First-principles data

When a pair made of substitutional selenium and a single vacancy in silicon (charge -1, spin 1/2, about Cs symmetry, nucleus: Si with 4 Si at 2.36 to 2.38 Å, 6.22 Å from the atom with the most spin, mean of 2 alike) is calculated with PBEsol on HSE06 geometries (remark: not a gapped ground state in this method; sensitive to the k-mesh; rough, as it's sensitive to the k-mesh; the isotropic part lacks core polarization), the isotropic hyperfine interaction with the ²⁹Si nucleus is -9.51 MHz and the anisotropic ²⁹Si hyperfine constant b (A∥ = a + 2b) is -1.08 MHz.
We ran PBEsol on HSE06 geometries on a pair made of a chlorine-for-carbon substitution and an oxygen interstitial defect in 4H-silicon carbide (4H polytype, charge 0, spin 1/2, on the quasi-cubic site of C, about Cs symmetry, nucleus: Si with 4 C at 1.87 to 1.90 Å and 1 Si at 2.59 Å, 2.59 Å from the atom with the most spin, mean of 2 alike) (remark: rough, as it's sensitive to the k-mesh; the isotropic part lacks core polarization) and found that its isotropic hyperfine interaction with the ²⁹Si nucleus is -25.4 MHz and its anisotropic ²⁹Si hyperfine constant b (A∥ = a + 2b) is -1.71 MHz.
We ran PBEsol on HSE06 geometries on an iron-for-silicon substitution in beta-silicon nitride (charge -1, spin 5/2, about Cs symmetry, nucleus: Si with 4 N at 1.68 to 1.74 Å, 3.07 Å from the atom with the most spin) (remark: the isotropic part lacks core polarization) and found that its isotropic hyperfine interaction with the ²⁹Si nucleus is -1.99 MHz and its anisotropic ²⁹Si hyperfine constant b (A∥ = a + 2b) is -0.48 MHz.
We ran HSE06 on a vacancy of N next to interstitial H in Si2N2O (Cmc21) (charge +1, spin 1/2, about C1 symmetry, nucleus: Si with 1 O at 1.60 Å and 2 N at 1.69 to 1.71 Å, with the most spin) (remark: this charge is never the stable one; the isotropic part lacks core polarization) and found that its isotropic hyperfine interaction with the ²⁹Si nucleus is -328 MHz and its anisotropic ²⁹Si hyperfine constant b (A∥ = a + 2b) is -29.6 MHz.
When a pair made of a nitrogen-for-oxygen substitution and a phosphorus-for-silicon substitution in α-quartz silicon dioxide (P3_221) (charge +1, spin 1/2, about C1 symmetry, nucleus: Si with 3 O at 1.60 Å and 1 N at 1.75 Å, 1.75 Å from the atom with the most spin) is calculated with PBEsol on HSE06 geometries (remark: the isotropic part lacks core polarization), the isotropic hyperfine interaction with the ²⁹Si nucleus is 27.9 MHz and the anisotropic ²⁹Si hyperfine constant b (A∥ = a + 2b) is -0.22 MHz.
When a pair made of a vacancy on the germanium sublattice and a vacancy on the silicon sublattice in zinc blende SiGe (F-43m) (an ordered alloy, charge -1, spin 1/2, about C1 symmetry, nucleus: Si with 3 Ge at 2.47 to 2.61 Å and 2 Si at 2.78 to 2.82 Å, 4.41 Å from the atom with the most spin) is calculated with r2SCAN on HSE06 geometries (remark: the ground state is unsure; sensitive to the k-mesh; rough, as it's sensitive to the k-mesh; the isotropic part lacks core polarization), the isotropic hyperfine interaction with the ²⁹Si nucleus is -107 MHz and the anisotropic ²⁹Si hyperfine constant b (A∥ = a + 2b) is 2.55 MHz.